With r2SCAN, we obtain for Y3Co8Sn4 (P6_3mc) a dNN(Co–Co) of 2.35 angstrom, a dNN(Co–Sn) of 2.49 angstrom and a dNN(Y–Co) of 3.01 angstrom. Calculations on Gd2Ru2Ir3B4 (Fmmm) with r2SCAN yield an Ir 5d orbital occupancy per atom of 7.8, a DOS-weighted average of E − EF over occupied Ir 5d states of -3.78 eV, a B 2p orbital occupancy per atom of 2.4 and a DOS-weighted average of E − EF over occupied B 2p states of -4.23 eV. With r2SCAN, we obtain for Ni12Ga3Ge (P4/mmm) a worst-axis ρ0λ of 20.1 ×10⁻¹⁶ Ω m² and a transport spin polarization Pt of 9 %. With r2SCAN, we obtain for Ta3W2Ru (P4/mmm) an unscreened Drude plasma frequency ħω_p of 5.20 eV, a lowest principal unscreened plasma frequency of 4.74 eV, a lowest plasmon energy of 23.83 eV, a solar absorptance of an opaque sample of 38 %, a luminous transmittance of a 10 nm thick film of 16 % and a spectral width of the hyperbolic regime of 0.00 eV. Calculations on HfPdGe (P2_1/m) with r2SCAN yield a mean atoms-in-molecules (AIM) basin volume for Hf of 14.1 Å^3, a mean atoms-in-molecules (AIM) basin volume for Pd of 18.2 Å^3 and a mean atoms-in-molecules (AIM) basin volume for Ge of 18.0 Å^3. Calculations on CsNa2GdBr6 (R3) with HSE06 yield a theoretical band gap Eg of 5.4 eV. Calculations on Ni12IrGe3 (P4/mmm) with r2SCAN yield a free-carrier plasma frequency of 2.70 eV, an rms band velocity at the Fermi level of 1.95 ×10⁵ m/s, a ρλ of 16.1 ×10⁻¹⁶ Ω m², a lowest free-carrier plasma energy of 2.07 eV, a plasma frequency along the direction where it is highest of 2.96 eV and a best-axis ρλ of 13.7 ×10⁻¹⁶ Ω m². Calculations on BiMg2InO6 (R3) with r2SCAN yield a modulus of rigidity (G) of 78.6 GPa, a modulus of elasticity of 200 GPa, a Poisson ratio (ν) of 0.27, a density ρ of 6.61 g/cm³, a bulk modulus (K) of 146 GPa and a universal anisotropy index A^U of 0.03.